* AgAu2 [Immm]: TPSS DOS within ~0.2 eV of E_F 0.257 states/eV per atom, Fermi-surface average of v_F 12.34 10⁵ m/s